Calculated properties

cubic ZrNiCuAl (space group F-43m), -0.75% (001) biaxial strain
functional: LDA
calculated Eg: 0.0 eV

osbornite (titanium(III) nitride), +0.5% (001) biaxial strain
functional: PBEsol+DMFT
max. long-lived d moment (PM state): 0.045 μB
maximum instantaneous local moment of a d shell: 1.427 μB
m*/m_band: 1.191

triclinic MgCd3Hg2Se2Te4 (space group P1)
functional: LDA
remark: doubtful: the gap is so narrow that the bands may be crossed or inverted
calculated Eg: 0.1 eV

tetragonal SrCoAl6 (space group P4/mmm)
functional: PBEsol
lowest optical-branch frequency at the BZ center (negative for an imaginary mode): 97.91 1/cm
phonon-induced electrical resistivity parallel to the basal plane at 300 K: 11.77 micro-ohm cm
phonon-limited resistivity along the c axis at 300 K: 22.91 micro-ohm cm
electron-phonon mass enhancement parameter λ: 0.291
electron MFP at 300 K: 10.47 nm

Sn3SiGe4 (space group Amm2)
functional: r²SCAN
maximum distance from Si to its first-shell neighbors: 2.603 Å

monoclinic K3EuBi2S6 (space group C2/m)
functional: MACE-MPA-0 (machine-learned potential)
bulk modulus: 35 GPa

tetragonal LiCuSc2S4 (space group I-42m)
functional: optB88-vdW
V/N: 22 Å³/atom

CuP (space group Cmcm)
functional: r²SCAN
direction-averaged ωp: 6.734 eV
direction-averaged resistivity scaling figure of merit (ρ0λ): 9.663 10⁻¹⁶ Ω m²